First-principles data

Zr3Ni2AuAl3 (space group P-62m) / DFT (r2SCAN) / magnitude of C_Q(Ni) 4.38 MHz / highest NQR transition frequency for Ni 2.19 MHz / V_zz at the Al nucleus -0.88 ×10²¹ V/m² / EFG asymmetry (Al) 0.54 / magnitude of C_Q(Al) 3.11 MHz / highest NQR transition frequency for Al 0.887 MHz
CsGaGeSe3 (space group Cmcm) / r2SCAN+rVV10 / magnitude of C_Q(Ga) 28.2 MHz / highest NQR transition frequency for Ga 14.3 MHz / V_zz at the Ge nucleus 1.04 ×10²¹ V/m² / EFG asymmetry (Ge) 0.64 / magnitude of C_Q(Ge) 4.94 MHz / highest NQR transition frequency for Ge 0.795 MHz